Crystal, Symmetry, Case, expt., Functional, WF [eV]
NiCr₃(SO₄)₆(011̄2) surface, R3, "top layer O, then a half layer of O and O", -, r2SCAN, 8.09
ScMgPd2Ga2, P-3m1, "(10-11) surface, ending in Mg over Pd", -, r2SCAN, 3.88
Sr₃TiRuO₇(103) surface, I4mm, "top layer TiO, then O", -, r2SCAN, 3.12
YIr2Si2, P4/nmm, "(101) surface, ending in 2 Y over IrSi", -, r2SCAN, 2.64
CsCl-type YRh(110) surface, -, "top layer YRh, then YRh", -, r2SCAN, 3.59
V₂FePt₃(131) surface, Cmmm, "top layer V₂FePt₃, then V₂FePt₃", -, r2SCAN, 4.78
CaCo₂As₂(001) surface, I4/mmm, "top layer a half layer of Ca, then As", -, r2SCAN, 1.92
Y₆P₂Se₃S(001) surface, C2/m, "top layer Y, then Se, Y and P", -, r2SCAN, 3.21
Hf₄TaC₅(0001) surface, R3̄m, "top layer Hf, then C, Hf, C, Hf, C and Hf", -, r2SCAN, 4.83
Y₂Pt₃CuSi₄(112) surface, P4̄m2, "top layer PtSi, then Y₂PtCuSi₂", -, r2SCAN, 4.24
SrPdGe2Si, I4mm, "(101) surface, ending in half a plane of Sr over Ge", -, r2SCAN, 2.71
Tb₂Rh₃Sn₅(001) surface, Cmc2₁, "top layer Sn (out of RhSn), then TbRh", -, r2SCAN, 3.77
LaRhIn₅(101) surface, P4/mmm, "top layer La, then In", -, r2SCAN, 2.69
LiIrB, Fddd, "(011) surface, ending in half a plane of Li over Ir", -, r2SCAN, 3.83
TbNi₄Au(100) surface, F4̄3m, "top layer a half layer of Au, then 2 Ni", -, r2SCAN, 4.66
Zr5Pd9P7, Amm2, "(102) surface, ending in PdP over 2 P", -, r2SCAN, 4.21
Sc₄AgAl₃(011) surface, Pmmm, "top layer Ag (out of ScAg), then ScAl", -, r2SCAN, 4.01
TaWIr₆(0001) surface, P6̄m2, "top layer WIr₃, then TaIr₃", -, r2SCAN, 5.46
Pt₈In₂As(100) surface, P4/mmm, "top layer Pt₃In₂, then Pt₅As", -, r2SCAN, 4.49
Ca₂Ir₂InSn₃(001) surface, Cm, "top layer Sn, then CaIr", -, r2SCAN, 4.15
TiTaGeC(0001) surface, P6₃mc, "top layer Ge, then Ta", -, r2SCAN, 5.49
RuAl6, Cmcm, "(001) surface, ending in half a plane of Al over Al", -, r2SCAN, 4.32
BaMg₃Ge₂(100) surface, C2/m, "top layer Mg, then Ge and BaMg", -, r2SCAN, 2.99
ScGeO(001) surface, P4/nmm, "top layer a half layer of Ge, then Sc", -, r2SCAN, 4.97
Ba₆Ga₅N(101̄4) surface, R3̄c, "top layer Ba, then Ba and 2 Ga", -, r2SCAN, 2.27
CoSi₂(100) surface, Cmce, "top layer a half layer of Si, then Co", CoSi2 (Fm-3m): work function 4.4 eV, r2SCAN, 4.93
LaIrSi, P213, "(111) surface, ending in Ir over 3 Si", -, r2SCAN, 4.10
Mn₂FeGe(110) surface, F4̄3m, "top layer Mn₂FeGe, then Mn₂FeGe", -, r2SCAN, 4.45
Hf4N, Pm-3m, "(111) surface, ending in half a plane of N over 4 Hf", -, r2SCAN, 4.33
NbPt₂Zn(001) surface, P4/mmm, "top layer a half layer of Zn, then Pt", -, r2SCAN, 4.29
stannite-type Cu₂CoSnSe₄(110) surface, -, "top layer CoSnSe₂, then Se", -, r2SCAN, 5.19
Cu₆Zn₃Sn₃Se₄S₈(010) surface, Cm, "top layer Cu₄S₄ (out of Cu₆S₆), then Zn₃Sn₃Se₄S₂", -, r2SCAN, 5.51